DFT results

Q: What does r²SCAN+rVV10 with HSE06 band edges give for In on Ca's site in Ca3In2As4 (Pnnm) (site 2a at 0 0 0)?
A: The unpaired electrons (charge +1) is 0.00, the unpaired electrons (charge 0) is 1 and the unpaired electrons (charge -1) is 0.00.

Q: What does r²SCAN+rVV10 with HSE06 band edges give for a Se vacancy in tetragonal Ag1 Al1 Se4 Si1 (I-4, #82)?
A: The unpaired electrons (charge +2) is 0.00, the unpaired electrons (charge 0) is 0.00, the unpaired electrons (charge -1) is 1 and the unpaired electrons (charge -2) is 0.00.

Q: What does r²SCAN with HSE06 band edges give for N on O's site in scheelite SrWO4 (I41/a) (remark: further charges may be stable)?
A: The unpaired electrons (charge +3) is 0.00, the unpaired electrons (charge +2) is 1, the unpaired electrons (charge 0) is 1 and the unpaired electrons (charge -1) is 0.00.

Task: estimate the r²SCAN with HSE06 band edges result for V on Cu's site in Cu3VTe3S (R3m).
Answer: unpaired electrons (charge +1) 3

Q: What does r²SCAN with HSE06 band edges give for a F self-interstitial in monoclinic B3 Ca5 F1 O9 (Cm, #8) (remark: further charges may be stable)?
A: The unpaired electrons (charge 0) is 1 and the unpaired electrons (charge -1) is 0.00.

Q: What does r²SCAN+rVV10 with HSE06 band edges give for Mn on Y's site in Y4GeTe4 (C2/m) (site 4i at 0.41 0 0.09)?
A: The unpaired electrons (charge 0) is 4 and the unpaired electrons (charge -1) is 5.

Task: estimate the r²SCAN+rVV10 with HSE06 band edges result for Mn on the Cd site in tetragonal ordered Hg0.25Cd0.75Te (P-4m2, #115) (crystallographic site 2f, (x, y, z) = (0.5, 0.5, 0.25)).
Answer: unpaired electrons (charge 0) 5

Task: estimate the r²SCAN+rVV10 with HSE06 band edges result for a Si self-interstitial in tetragonal Al2 Si1 Te1 (I-42d, #122).
Answer: unpaired electrons (charge +2) 0.00, unpaired electrons (charge +1) 1 and unpaired electrons (charge 0) 0.00

Task: estimate the r²SCAN with HSE06 band edges result for Al on the Ge site in orthorhombic Ga2 Ge1 O5 (Cmcm, #63) (remark: further charges may be stable).
Answer: unpaired electrons (charge +1) 0.00, unpaired electrons (charge 0) 1 and unpaired electrons (charge -1) 0.00

Q: What does r²SCAN+rVV10 with HSE06 band edges give for interstitial S in Mg4Te3S (Pmn21)?
A: The unpaired electrons (charge +1) is 1, the unpaired electrons (charge 0) is 0.00, the unpaired electrons (charge -1) is 1 and the unpaired electrons (charge -2) is 0.00.

Task: estimate the r²SCAN with HSE06 band edges result for C on the O site in rhombohedral La6 O12 W1 (R-3, #148) (Wyck. 18f, x/a = 0.04, y/b = 0.86, z/c = 0.89).
Answer: unpaired electrons (charge +4) 0.00, unpaired electrons (charge +3) 1, unpaired electrons (charge +2) 0.00, unpaired electrons (charge +1) 1, unpaired electrons (charge 0) 0.00 and unpaired electrons (charge -2) 0.00

Task: estimate the r²SCAN with HSE06 band edges result for a Ge self-interstitial in orthorhombic ordered Sr0.5Ca1.5Ge (Pmc2_1, #26) (remark: further charges may be stable).
Answer: unpaired electrons (charge +2) 0.00, unpaired electrons (charge +1) 1, unpaired electrons (charge 0) 0.00 and unpaired electrons (charge -2) 0.00

Task: estimate the r²SCAN with HSE06 band edges result for antisite Si on the N sublattice in orthorhombic calcium silicon nitride (CaSiN2) (Pbca, #61) (direct coordinates 0.15 0.72 0.04, Wyckoff symbol 8c) (remark: further charges may be stable).
Answer: unpaired electrons (charge +3) 0.00, unpaired electrons (charge +1) 0.00, unpaired electrons (charge 0) 1 and unpaired electrons (charge -1) 0.00

Q: What does r²SCAN with HSE06 band edges give for a N self-interstitial in monoclinic ordered In0.125Ga0.875N (Cm, #8)?
A: The unpaired electrons (charge +3) is 0.00, the unpaired electrons (charge +2) is 1, the unpaired electrons (charge 0) is 1 and the unpaired electrons (charge -1) is 0.00.

Task: estimate the r²SCAN+rVV10 with HSE06 band edges result for an O vacancy in orthorhombic CH10AlFN2O6P2 (Cmcm, #63) (Wyckoff position 16h (0.08, 0.16, 0.57)) (remark: further charges may be stable).
Answer: unpaired electrons (charge +2) 0.00, unpaired electrons (charge +1) 1 and unpaired electrons (charge 0) 0.00

Task: estimate the r²SCAN+rVV10 with HSE06 band edges result for Sn on the In site in orthorhombic As2 In1 K2 Li1 (Cmce, #64).
Answer: unpaired electrons (charge +1) 0.00 and unpaired electrons (charge 0) 1

Q: What does r²SCAN with HSE06 band edges give for an interstitial H atom in orthorhombic potassium triniobate (KNb3O8) (Cmcm, #63) (remark: further charges may be stable)?
A: The unpaired electrons (charge +1) is 0.00 and the unpaired electrons (charge 0) is 1.

Task: estimate the r²SCAN with HSE06 band edges result for W on the Ta site in wolframite indium orthotantalate.
Answer: unpaired electrons (charge +1) 0.00, unpaired electrons (charge 0) 1, unpaired electrons (charge -1) 2 and unpaired electrons (charge -2) 1

Task: estimate the r²SCAN with HSE06 band edges result for Zr on the Sc site in rhombohedral Lu3 O6 Sc1 (R-3, #148) (Wyckoff site 3b, x = 0, y = 0, z = 0.5) (remark: further charges may be stable).
Answer: unpaired electrons (charge +1) 0.00, unpaired electrons (charge 0) 1, unpaired electrons (charge -1) 0.00 and unpaired electrons (charge -3) 0.00

Task: estimate the r²SCAN with HSE06 band edges result for a S vacancy in hexagonal calcium zinc oxysulfide (CaZnOS) (P6_3mc, #186).
Answer: unpaired electrons (charge +2) 0.00, unpaired electrons (charge 0) 0.00, unpaired electrons (charge -1) 1 and unpaired electrons (charge -2) 0.00

Task: estimate the r²SCAN with HSE06 band edges result for Sn on N's site in MgSnN2 (I-42d).
Answer: unpaired electrons (charge +3) 0.00 and unpaired electrons (charge 0) 1

Q: What does r²SCAN with HSE06 band edges give for a Mg vacancy in tetragonal Be1 Mg1 S2 (I-42d, #122)?
A: The unpaired electrons (charge +2) is 0.00, the unpaired electrons (charge 0) is 0.00, the unpaired electrons (charge -1) is 1 and the unpaired electrons (charge -2) is 0.00.

Task: estimate the r²SCAN with HSE06 band edges result for a F self-interstitial in monoclinic sodium hexafluoroscandate (Na3ScF6) (P2_1/c, #14).
Answer: unpaired electrons (charge +1) 0.00, unpaired electrons (charge 0) 1 and unpaired electrons (charge -1) 0.00

Q: What does r²SCAN with HSE06 band edges give for F on the S site in zinc blende beryllium monosulfide (remark: further charges may be stable)?
A: The unpaired electrons (charge +1) is 0.00 and the unpaired electrons (charge 0) is 1.

Task: estimate the r²SCAN+rVV10 with HSE06 band edges result for Zr on the Y site in rhombohedral diyttrium tritelluride (Y2Te3) (R-3m, #166) (remark: further charges may be stable).
Answer: unpaired electrons (charge +1) 0.00 and unpaired electrons (charge 0) 1

Task: estimate the r²SCAN with HSE06 band edges result for Mg on Al's site in ScAlTeO6 (P-31c) (remark: further charges may be stable).
Answer: unpaired electrons (charge 0) 1 and unpaired electrons (charge -1) 0.00

Q: What does r²SCAN with HSE06 band edges give for Mg on the Ga site in tetragonal B1 Cu2 Ga1 S4 (I-4, #82)?
A: The unpaired electrons (charge 0) is 1 and the unpaired electrons (charge -1) is 0.00.

Task: estimate the r²SCAN+rVV10 with HSE06 band edges result for Zr on the Sc site in orthorhombic Ba1 Sc2 Te4 (Pnma, #62) (direct coordinates 0.08 0.25 0.9, Wyckoff symbol 4c).
Answer: unpaired electrons (charge +1) 0.00 and unpaired electrons (charge 0) 1

Q: What does r²SCAN+rVV10 with HSE06 band edges give for N on S's site in PdGeSeS2 (C2/m) (site 4i at 0.13 0 0.96)?
A: The unpaired electrons (charge 0) is 1 and the unpaired electrons (charge -1) is 0.00.

Task: estimate the r²SCAN+rVV10 with HSE06 band edges result for Cl on the S site in orthorhombic Ba2 S4 Ti1 (Pnma, #62) (direct coordinates 0.02 0.25 0.91, Wyckoff symbol 4c) (remark: further charges may be stable).
Answer: unpaired electrons (charge +1) 0.00 and unpaired electrons (charge 0) 1

Task: estimate the r²SCAN with HSE06 band edges result for interstitial O in Y4Al2O9 (P21/c) (remark: further charges may be stable).
Answer: unpaired electrons (charge +2) 0.00, unpaired electrons (charge +1) 1, unpaired electrons (charge 0) 0.00 and unpaired electrons (charge -2) 0.00

Task: estimate the r²SCAN with HSE06 band edges result for a S vacancy in tetragonal silver gallium germanium sulfide (AgGaGeS4) (I-4, #82).
Answer: unpaired electrons (charge +2) 0.00, unpaired electrons (charge 0) 0.00, unpaired electrons (charge -1) 1 and unpaired electrons (charge -2) 0.00